| compound | symmetry | case | functional | remark | result |
|---|---|---|---|---|---|
| Ta2O5 | - | (010) film, about 13 Å thick, with Se for the outermost O | DFT (PBE) | doubtful | DOS within ~0.2 eV of EF 0.394 states/eV per atom |
| NiPdSi2 | Pmn21 | (100)-oriented surface, 5.1-Å-thick slab | DFT (PBE) | - | DOS within ~0.2 eV of EF 0.389 states/eV per atom |
| PdNiSeTe | P3m1 | (11-20) surface, 4.0 Å film | DFT (PBE) | - | DOS within ~0.2 eV of EF 1.127 states/eV per atom |
| TiGeSi | C2/c | (010) surface, 16.7 Å film | DFT-LDA | - | DOS within ~0.2 eV of EF 0.483 states/eV per atom |
| IrNbSi | Pnma | (100)-oriented surface, 6.4-Å-thick slab | DFT (PBEsol) | - | DOS within ~0.2 eV of EF 0.528 states/eV per atom |
| Nb2CN | Imm2 | (100) surface, 9.0 Å film | DFT (PBE) | - | DOS within ~0.2 eV of EF 0.609 states/eV per atom |
| Co3Fe | P-6m2 | (11-20)-oriented surface, 3.7-Å-thick slab | DFT (PBEsol) | - | DOS within ~0.2 eV of EF 1.119 states/eV per atom; largest single-site spin moment (m_max) 2.874 μ_B |
| B20 NiSi | P213 | (001) surface, 11.2 Å film | DFT-LDA | - | DOS within ~0.2 eV of EF 0.345 states/eV per atom |